First-principles data

V<sub>2</sub>AgO<sub>6</sub> [P-1, triclinic] by HSE (remark: the magnetic order is undecided) -> largest atomic magnetic moment 0.54 μB, μ<sub>0M</sub> 0.09 T
Al31Ge16SbS16 [P2] by r²SCANh -> atomic volume 22.0 Å³ per atom
Zn<sub>2</sub>CuGd [Pnma, orthorhombic] by r²SCAN+rVV10 -> largest atomic magnetic moment 7.16 μB, μ<sub>0M</sub> 1.28 T, abs(P(E<sub>F</sub>)) 2 %, ferromagnetic stabilization energy relative to the lowest competing magnetic order 24 meV per magnetic atom
In<sub>4</sub>Sc<sub>2</sub>O<sub>9</sub> [P-3c1, trigonal], neutral V<sub>O</sub>, O-rich conditions by r²SCAN -> formation energy 4.52 eV
Zn<sub>5</sub>Au<sub>5</sub>Pr<sub>2</sub> [Cmmm, orthorhombic] by r²SCAN+rVV10 -> Wulff-shape surface energy Σγ_hkl A<sub>hkl</sub>/ΣA_hkl 1.35 J m⁻², flatness of the crystal's equilibrium form 1.01, elongation of the crystal's equilibrium form 1.06, ECS sphericity 0.97, formation energy of a 5-nanometer particle -0.337 eV per atom
WVSe<sub>4</sub> [P-6m2, hexagonal] by r²SCAN -> ΔE<sub>f</sub> -0.73 eV per atom
(001) monoclinic WO<sub>3</sub> surface [P2<sub>1</sub>/c, monoclinic] by r²SCAN+rVV10 -> surface formation energy 0.64 J m⁻²
(01-12) Y<sub>2</sub>C<sub>3</sub>N<sub>6</sub> surface [R-3c, rhombohedral] by HSE06, as a correction to r²SCAN -> EA (HSE06) 1.87 eV, HSE06 ionisation potential (IP) for the lowest-energy facet 7.12 eV
ScGeTe3 [P21/m] by r²SCAN+rVV10 -> crystal density 5.58 g/cc, decomposition energy ΔE<sub>d</sub> (compound minus competing phases) 71 meV atom⁻¹, cohesive energy (E<sub>coh</sub>) 3.81 eV per atom, electronic density of states at the Fermi level N(E<sub>F</sub>) 0.38 per eV per atom
Ce<sub>2</sub>BaO<sub>4</sub> [Pnma, orthorhombic] by r²SCAN+rVV10 (remark: the magnetic order is undecided) -> largest atomic magnetic moment 0.92 μB, μ<sub>0M</sub> 0.19 T, abs(P(E<sub>F</sub>)) 88 %, ferromagnetic stabilization energy relative to the lowest competing magnetic order 1 meV per magnetic atom
InNaTe<sub>2</sub> [I4/mcm, tetragonal] by HSE -> theoretical smallest direct band-gap energy E<sub>g</sub>,dir 1.56 eV, theoretical E<sub>g</sub> (with SOC) 1.28 eV
In<sub>4</sub>AuNi [P4/mmm, tetragonal] by r²SCAN -> crystal density 9.23 g/cc, decomposition energy ΔE<sub>d</sub> (compound minus competing phases) 2 meV atom⁻¹, cohesive energy (E<sub>coh</sub>) 3.18 eV per atom, electronic density of states at the Fermi level N(E<sub>F</sub>) 0.35 per eV per atom
BiGd<sub>3</sub>O<sub>3</sub> [C2/m, monoclinic] by r²SCAN -> elongation of the crystal's equilibrium form 1.02, flatness of the crystal's equilibrium form 1.147, proportion of the equilibrium particle surface occupied by the dominant facet type 42 %, Wulff-shape surface energy Σγ_hkl A<sub>hkl</sub>/ΣA_hkl 0.77 J m⁻², formation energy of a 5-nanometer particle -2.836 eV per atom, ECS sphericity 0.90
MgNi2P [Pnma], (201) surface, no spin by r²SCAN -> WF 4.35 eV
(10-13) Bi<sub>2</sub>Se surface [P-3m1, trigonal] by r²SCAN+rVV10 -> surface formation energy 0.36 J m⁻²
WBe12 [I4/mmm], (310) surface by r²SCAN -> surface formation energy 2.54 J m⁻²
Sc<sub>5</sub>S<sub>6</sub> [C2/m, monoclinic] by GGA-PBEsol -> crystal density 3.44 g/cc, decomposition energy ΔE<sub>d</sub> (compound minus competing phases) -30 meV atom⁻¹, electronic density of states at the Fermi level N(E<sub>F</sub>) 0.41 per eV per atom
(010) Ga<sub>9</sub>Ag<sub>2</sub>Ca<sub>3</sub> surface [Pmmn, orthorhombic] by r²SCAN -> surface formation energy 0.87 J m⁻²
SnRh<sub>3</sub>B [P4/mbm, tetragonal] by r²SCAN -> proportion of the equilibrium crystal habit covered by {001} faces 15.3 %
Be<sub>2</sub>Nb<sub>3</sub>B<sub>2</sub> [Immm, orthorhombic] by r²SCAN -> compression modulus 228 GPa
(011) AuCu II surface by r²SCAN -> surface formation energy 1.33 J m⁻²
Bi<sub>4</sub>InPd<sub>15</sub> [P4/mmm, tetragonal], P<sub>i</sub> by r²SCAN -> P binding energy (one added atom) 0.69 eV, lattice volume expansion due to a single phosphorus interstitial 23.2 Å³, total magnetic moment of the cell with one extra P atom relative to the pristine cell 0.00 μB
Ti4TaIr3 [Im-3m] by r²SCAN -> modulus of rigidity (G) 81 GPa, Young's modulus 216 GPa
(20-23) ZnPtBa surface [P6<sub>3</sub>/mmc, hexagonal] by r²SCAN -> surface formation energy 0.68 J m⁻²
In<sub>3</sub>SbTe<sub>2</sub> [Immm, orthorhombic] by r²SCAN+rVV10 -> theoretical band-gap energy 0.00 eV
AlW<sub>2</sub>B<sub>2</sub> [Cmmm, orthorhombic] by r²SCAN -> crystal density 12.48 g/cc, decomposition energy ΔE<sub>d</sub> (compound minus competing phases) 50 meV atom⁻¹, cohesive energy (E<sub>coh</sub>) 6.68 eV per atom, electronic density of states at the Fermi level N(E<sub>F</sub>) 0.31 per eV per atom
Al<sub>6</sub>Fe<sub>5</sub> [I4/mmm, tetragonal] by r²SCAN -> crystal density 5.40 g/cc, decomposition energy ΔE<sub>d</sub> (compound minus competing phases) 53 meV atom⁻¹, cohesive energy (E<sub>coh</sub>) 4.28 eV per atom, electronic density of states at the Fermi level N(E<sub>F</sub>) 0.36 per eV per atom
SnGa<sub>4</sub>S<sub>7</sub> [Pc, monoclinic] by r²SCAN -> ε<sub>∞</sub> (r2SCAN) 5.55
CuPt [P4/mmm, tetragonal] by r²SCAN -> compression modulus 215 GPa
(20-1) Ti<sub>2</sub>NpO<sub>6</sub> surface [C2/m, monoclinic] by r²SCAN (remark: on (20−1), C next to Ti, H to O) -> final-state energy for CH<sub>4</sub> dissociation onto adjacent sites (r2SCAN) 0.61 eV
Pt<sub>6</sub>La<sub>2</sub>Si [R-3m, rhombohedral] by r²SCAN -> ΔE<sub>f</sub> -0.96 eV per atom
MnFeGa2 [P4/mmm] by r²SCAN -> crystal density 7.72 g/cc, cohesive energy (E<sub>coh</sub>) 3.55 eV per atom, electronic density of states at the Fermi level N(E<sub>F</sub>) 0.35 per eV per atom